Calculated properties

W3ReTe8 in P-6m2, under an applied pressure of 1.5 GPa by rVV10 → V/N 25.8 A^3/atom
lithium niobite (LiNbO2), +2% (11-20) biaxial strain, out-of-plane dimension fixed by GW (G0W0 from PBE) → calculated E_g 2.27 eV
SrCaRu2O6 in I-42m by LDA → density of states N(E) averaged over approximately E_F ± 0.2 eV 0.788 states/eV per atom, spin polarization near E_F -11.43 %, largest local spin magnetic moment μ_spin 0.698 μB
SnGeSe2, sheet by PBE (remark: doubtful) → conduction band minimum below the vacuum level 3.71 eV
SrCdZnAs2 in P3m1, +2% (0001) biaxial strain by PBEsol → strain-induced change in total energy 6.388 meV/atom, direction-averaged in-plane stress σ_ip (positive for tension) 2.046 GPa
Sr4Bi3 in I-43d by PBEsol (remark: doubtful: the average over energy may be far from the value at the Fermi level itself, and can even change the other way) → density of states N(E) averaged over approximately E_F ± 0.4 eV 0.531 states/eV per atom
Ga2AsBi in P-4m2, -1.5% (110) biaxial strain by PBE → perpendicular strain ε_⊥ along the (110) normal 1.340 %
In2AlAs2Sb in P3m1, under an applied pressure of 4 GPa by PBE → lowest Γ-point phonon frequency excluding acoustic modes (imaginary reported as negative) 19.94 cm⁻¹
CsSbP2O8 in P-3 by HSE06@PBE → calculated smallest direct gap 5.197 eV
Zn4SSeTe2 in P3m1 by PBE → V/N 25.7 A^3/atom
CoNiW2O8 in C2/m by r²SCAN → largest local spin magnetic moment μ_spin 2.700 μB
CoPtNi in Imm2, ε_[100] = +1.5%, uniaxial by CHGNet 0.3.0 (machine-learned potential) → V/N 12.6 A^3/atom